Computed values

Within rev-vdW-DF2, the reaction Co(tmeda)Cl2* → Co(CH3N(CH3)CH2CHN(CH3)CH3)Cl2* + H* on Si-terminated CoSi2(111) (tmeda: tetramethylethylenediamine) (remark: this method missed its lab check; the path may rise further; the barrier may be too low, as DFT didn't follow the whole path; only an estimate, as no saddle converged) is found to have an activation energy from the adsorbed reactant of 1.39 eV and an ETS − E(gas-phase reactant) of -0.58 eV.

Within r2SCAN on r2SCAN+rVV10 geometries, the reaction Si-H + NH3 → Si-NH2 + H2 of one molecule with one Si-H bond in amorphous Si36N22C28H54 (SiCN:H, [H] = 39 at.%) (lowest found in a search over such bonds) (remark: the same calculation in r2SCAN+rVV10 missed its lab check on reaction energies; the glass is a bond-switching model) is found to have an overall reaction energy from the separated molecule and glass to the reacted glass and gaseous by-product (negative if exothermic) of -0.55 eV.

Within rev-vdW-DF2//r2SCAN+rVV10, the reaction Zr* + 4 F* + 3 NH3(g) → Zr vacancy + ZrF(NH2)3(g) + 3 HF(g) at a top Zr atom (originally bonded to 6 F) on β-ZrF4(100) surface (1.54 nm² cell) (remark: r2SCAN+rVV10 missed its lab check on which materials etch) is found to have an overall reaction energy per atom removed of 6.31 eV.

dimethylaluminium chloride on Si(111) terminated by one F per top-layer Si atom (coverage 0.87 per nm², intact) was studied in HSE06-D3//r2SCAN+rVV10 (remark: not checked against measurements; an idealized termination; counts from the monomer, though the vapour can be largely dimers; at best metastable, as a reacted form is lower in r2SCAN+rVV10), where its adsorption energy (negative if bound) equals -0.49 eV.

Within r2SCAN+rVV10, a vacuum-separated HfO2 (001) slab containing 8 cation planes and constructed from the non-centrosymmetric orthorhombic structure (space group Pca2_1) (polar axis c, in-plane lattice relaxed, with areas as cut, bare, faces named by its polarization as cut) (remark: not checked against measurements; the film left that phase as it relaxed, and what it became depends on the search) is found to have a cation sublattice layer spacing L7–L8 (L1 at the positive face of the polarization P) of 2.614 angstrom.

Within a collision-limit estimate on ωB97M-V//PBE0-D3(BJ), the gas-phase reaction RuBr3 → RuBr2 + Br (remark: not checked against measurements; spin-orbit coupling is treated only roughly) is found to have a log10 of an upper bound on the high-pressure rate constant in s⁻¹ at 200 °C of -4.1, a log10 of an upper bound on the high-pressure rate constant in s⁻¹ at 300 °C of -0.7 and a log10 of an upper bound on the high-pressure rate constant in s⁻¹ at 400 °C of 1.7.

Within r2SCAN+rVV10//rev-vdW-DF2, NH_ads + O_ads -> OH_ads + N_ads on CoAl(110) (mixed Al/Co-terminated) (remark: the same calculation in rev-vdW-DF2 missed its lab check; the slab's lower magnetic state isn't used) is found to have an activation barrier with respect to the separately adsorbed reactants of 1.54 eV.

The reaction O-ZnEt* + H2O → O-Zn(OH)* + C2H6 (co-reactant's ligand exchange; following O-H* + ZnEt2 → O-ZnEt* + C2H6; the grafted Zn is bonded to two O of the surface) on amorphous InGaZnO4 with 6.9 OH per nm² (1.16 nm² cell) was studied in transition-state theory on r2SCAN+rVV10 (remark: this method missed its lab check on barriers; one patch of a glass that a learned potential made; the barrier may be largely the molecule's release from another site), where its log k (base 10, s⁻¹) referenced to the adsorbed state, T = 400 °C equals 3.4.

a SrTiO3–BaZrO3 perovskite superlattice with (110) orientation (3 and 1 cation planes in turn, stress-free, space group Pmc21, pseudocubic axes a ≤ b, single domain at 0 K and fixed strain) was studied in r2SCAN+rVV10 with PBEsol's Born charges and ε∞ (remark: this method missed its lab check; the cell is polar, so this may be a frozen ferroelectric's response; omits the quantum motion that keeps real SrTiO3 non-polar), where its mean zero-frequency dielectric permittivity ε(0) equals 92.4, its total (electronic + ionic) out-of-plane dielectric constant equals 94.1, its static k-value in the a direction equals 122, its static εr along b equals 122 and its static dielectric constant along c equals 32.6.

Within r2SCAN-D4//ωB97X-D3(BJ), the gas-phase dissociative electron attachment e⁻ + SnCpMe3 → SnMe3 + Cp⁻ (remark: not checked against measurements) is found to have a thermodynamic threshold energy at 0 K of 0.57 eV.

Within r²SCAN, a Ge DB backed by three Ge atoms near the Ge(001)/GeO2 interface (1.5 Å into the Ge from interface 2, total charge +1, reaction: Ge-H → bare Ge + H in a nearby bond) (remark: one path at one site in one model; more than one step, with one saddle converged; a carrier stays in the bands, so the reacting atoms have another charge; not checked against measurements) is found to have a barrier for the forward reaction of 1.66 eV.

the aqueous oxidation of the Si-Si bond of SiF-Si across the dimer of a nine-atom cage cut from Si(100) and capped with H (a cluster model of silicon) by H2O2 (3 further explicit waters, etchant at 1 mol/L, multistep oxidation) was studied in LC-ωPBE-D3(BJ)/SMD//B3LYP-D4 (remark: this method missed its lab check; in ωB97M-V/SMD it lies below a neighboring minimum, so is no barrier from that side), where its free energy of TS1 (Si–O formation with H transfer) relative to the isolated reactants at 25 °C equals 67.7 kJ mol⁻¹.

Within scalar-relativistic r2SCAN, an isolated neutral Co–Sn atom pair (lowest electronic state found, classical scattering by the repulsive part of the potential, by centre-of-mass energy) (remark: not checked against measurements) is found to have a σm at 100 eV of 4.36 Å², a σm at 300 eV of 2.75 Å², a σm at 1000 eV of 1.47 Å² and a σm at 3000 eV of 0.788 Å².

the gas-phase dissociative ionization e⁻ + MoF2Cl3 → MoF2Cl2⁺ + Cl + 2 e⁻ was studied in CCSD(T)//ωB97X-D3(BJ) (remark: not checked against measurements; some of this molecule's thresholds have a large triples correction), where its thermodynamic threshold energy at 0 K equals 11.34 eV.

Within r²SCAN, N on O's site in amorphous In-Ga oxide (In:Ga = 3:1) (at an O site originally bonded to In at 2.14 Å, In at 2.19 Å, In at 2.28 Å) (remark: a learned potential made the glass; not checked against measurements, and a related check on crystals missed; one site in one model) is found to have an O vacancy filling energy relative to ½N2 (q = 0 empty, q = -1 filled, EF at the CBM, negative if exothermic) of 0.83 eV and an O vacancy filling energy relative to ½N2 (q = +2 empty, q = -1 filled, EF at the CBM, negative if exothermic) of 1.50 eV.

A C atom (in C8H13Pt; bonded to H and 2 C, and to 3 Mo of the surface; one of 2 alike) of the adsorbed product of the step Pt(MeCp)Me3 → Pt(MeCp)Me2* + Me* on pristine Mo(110) (coverage 0.89 per nm²) was studied in r2SCAN on r2SCAN+rVV10 geometries (remark: the product may have lower forms), where its ground-state Bader charge of C equals -0.43 e, its final-state partial charge on C from Bader analysis, including the charge of the core hole equals -1.18 e, its Bader electron gain ΔN of the adsorbate in response to core ionization (overestimates the transferred charge) equals 0.84 and its max–min spread in initial-state C 1s chemical shifts among like atoms equals 0.16 eV.

Within DFT-LDA, rutile TiO2 ((001) film at -1% biaxial strain, space group P42/mnm, the ideal rutile cell's axes a ≤ b) (remark: the same calculation in r2SCAN+rVV10 missed its lab check; r2SCAN+rVV10 missed a lab check of how strain shifts anatase's soft mode; undoped rutile TiO2 comes out much too soft) is found to have a frequency of the soft mode polarized along a of 144 cm⁻¹, a wavenumber of the soft transverse optical phonon polarised along b of 144 cm⁻¹, a frequency of the c-polarised soft phonon of 141 cm⁻¹, a fraction of the a-axis ionic permittivity due to the soft mode of 0.96, a fraction of the b-axis ionic permittivity due to the soft mode of 0.96 and a soft-mode fraction of the ionic dielectric tensor component ε_ion,cc of 1.

Within PBEsol + Boltzmann transport, hexagonal LuRh3B2 (space group P6/mmm) (remark: the same calculation in r2SCAN missed its lab check; the mean free path is too short for Boltzmann transport to be reliable) is found to have an electron-phonon resistivity at 673 K along [100] of 195 uOhm cm, a ρc(673 K), phonon-limited of 33.2 uOhm cm and an average electrical resistivity over crystal directions at 673 K, phonon scattering only of 74.3 uOhm cm.

a-Si3N4 with mixed NH2/NH termination (restructured, HF uptake of 6.9 molecules nm⁻²) (1.16 nm² cell) was studied in r2SCAN+rVV10 (remark: a rebuilt layer, which a real surface needn't reach; one patch of a glass that a learned potential made), where its mean net atomic charge (Bader) before modification, surface N that gains 1 added H neighbours equals -2.13 e, its mean QTAIM (Bader) atomic charge of surface N in the modified surface, 1 added H attached equals -1.70 e, its initial mean bond distance to back-bonded Si neighbors, intact bonds, for surface N that takes up 1 added H equals 1.750 angstrom and its mean interatomic distance along intact N–Si back bonds in the modified surface, for surface N binding 1 added H equals 1.719 angstrom.

Within LAK on r2SCAN geometries, an In atom (neighbours O at 2.01, 2.13, 2.19 and 2.22 Å; nearest metal Ga at 2.86 Å; 1.91 Å from the defect) with the most spin in its sphere at an O vacancy (charge +1; the missing O was bonded to 3 In and 1 Ga; nearest metals In at 1.9 Å, In at 2.3 Å, In at 2.5 Å, Ga at 2.8 Å and In at 3.8 Å) in a-InGaZnO (In:Ga:Zn = 3:2:1) (remark: not checked against measurements; a learned potential made the glass; it may ionize in a larger cell; the isotropic part lacks core polarization; this form is never the stable one in HSE06) is found to have a ¹¹⁵In hyperfine tensor average (Axx + Ayy + Azz)/3 of 2321 MHz, a ¹¹⁵In hyperfine coupling tensor principal component (smallest in magnitude) of 2250 MHz, a ¹¹⁵In hyperfine interaction along the principal axis of second-strongest coupling of 2256 MHz and a ¹¹⁵In A-tensor principal value (largest by absolute value) of 2456 MHz.

O3 adsorbed on the hydroxylated (0001) surface of α-Al2O3, with 15.3 bridging OH groups per nm² (coverage 0.73 per nm², intact) was studied in r2SCAN+rVV10 (remark: the gap nearly closes, so it's sensitive to the cell and method), where its adsorbate charge state from Bader charge analysis (net charge, electron gain negative) equals -0.13 e and its ΔE_vac on adsorption equals 0.12 eV.

Within HSE06 on r2SCAN+rVV10 geometries, Mg-doped, O-deficient tetragonal Hf0.5Zr0.5O2 (P42/nmc) with Mg on 3.12% of cation sites and compensating vacancies on 1.56% of O sites (clamped to the polar phase's (111) plane at +1% biaxial strain, in its own lowest orientation, one quasi-random Zr16Hf15MgO63 cell) (remark: not checked against measurements; the tetragonal cell is distorted, and is tetragonal only on average) is found to have a calculated electronic band gap (counting any defect levels) of 5.76 eV.

Within GGA-PBEsol, Sr-doped, O-deficient tetragonal ZrO2 (P42/nmc) with Sr on 6.25% of cation sites and compensating vacancies on 3.12% of O sites (clamped to the polar phase's (111) plane at -2% biaxial strain, in its own lowest orientation, one quasi-random Zr30Sr2O62 cell) (remark: not checked against measurements; the tetragonal cell is distorted, and is tetragonal only on average) is found to have an average high-frequency dielectric constant ε∞ of 5.41.

the gas-phase ion-pair formation e⁻ + InMe(OSiH3) → In(OSiH3)⁺ + CH3⁻ + e⁻ was studied in PBE0-D3(BJ)//ωB97X-D3(BJ) (remark: not checked against measurements), where its thermodynamic threshold energy at 0 K equals 9.77 eV.

Within r²SCAN, an In atom (bonded to 5 O; 3.73 Å from the defect) at an O vacancy holding one H (charge -1; as H on metal; the missing O was bonded to 4 In; nearest metals In at 1.7 Å, In at 1.9 Å, In at 2.2 Å, In at 3.1 Å and In at 3.7 Å) in amorphous In-Ga-Zn oxide (In:Ga:Zn = 10:1:1) (remark: such values missed their lab check, which had only other elements; a learned potential made the glass; it may ionize in a larger cell; metals trap two of the electrons, and in HSE06 such forms are almost never as stable as charge +1) is found to have a ¹¹⁵In nuclear quadrupole coupling constant (C_Q) of -98 MHz and an EFG tensor asymmetry of 0.61.

tetragonal (P42/nmc) ZrO2 with Al on 6.25% of the cation sites and compensating vacancies on 1.56% of the O sites (stress-free, one quasi-random Zr30Al2O63 cell) was studied in r²SCAN (remark: not checked against measurements), where its average high-frequency dielectric constant ε∞ equals 4.94.

Vacancy-mediated migration of manganese in trigonal Ta2N (space group P-31m) (on Ta's site, paired with a vacancy of Ta, rich limits set by the pure elements or spontaneous vacancies, ignoring other compounds) was studied in PBEsol on r2SCAN geometries (remark: the same calculation in r2SCAN missed its lab check; diffusion in real samples may be far faster), where its Q with thermal equilibrium vacancies (Ta-rich limit) equals 5.53 eV and its Q with thermal equilibrium vacancies (N-rich limit) equals 3.94 eV.

Within HSE, niobium substituting for silicon (Nb_Si) in zircon (ZrSiO4) (remark: this method missed its lab check) is found to have a most positive stable charge state of 1 e and a q_min (lowest stable charge state) of -1 e.

An O atom (bonded to 1 Ga and 2 Zn; 3.88 Å from the defect) at an O vacancy holding one H (charge +1; as H on metal; the missing O was bonded to 2 In and 2 Zn; nearest metals Zn at 1.9 Å, In at 2.1 Å, In at 2.5 Å, Zn at 3.0 Å and Ga at 3.4 Å) in amorphous In-Ga-Zn oxide (In:Ga:Zn = 1:1:2) was studied in r²SCAN (remark: such values missed their lab check; a learned potential made the glass), where its NQCC C_Q for ¹⁷O equals 4.69 MHz and its EFG tensor asymmetry equals 0.75.

Within PBE0-D3(BJ)//ωB97X-D3(BJ), gaseous BS (name: boron monosulfide) (remark: this method's mean absolute error is over its lab check's limit) is found to have an AEA of 2.17 eV.

Zinc substituting for silicon (Zn_Si) in sinoite (Si2N2O) (charge +1, spin 3/2, about C1 symmetry, nucleus: O with 1 Si at 1.58 Å and 1 Zn at 1.81 Å, 2.97 Å from the atom with the most spin) was studied in DD-PBE0 on HSE06 geometries (remark: not fully relaxed), where its ¹⁷O hyperfine coupling (Axx + Ayy + Azz)/3 equals -4.83 MHz, its anisotropic part b of the ¹⁷O hyperfine interaction (A∥ = a_iso + 2b) equals -2.40 MHz, its quadrupolar coupling constant χ of oxygen-17 equals -3.87 MHz and its Voronoi spin population of the atom equals 0.043 electrons.

Within r2SCAN+rVV10, the etch step (*Ge)2(*GeCl)GeCl + Cl2(g) → (*Ge)2GeCl2 + *GeCl2 (Cl2 breaking the Ge-Ge dimer bond) on (2×1)-reconstructed Ge(100) carrying one Cl on every dimer atom (1.28 nm² cell) is found to have a ΔZPE_ads (before reaction) of 0.01 eV and a ΔE_ZPE for the reaction, from isolated reactants to product of 0.04 eV.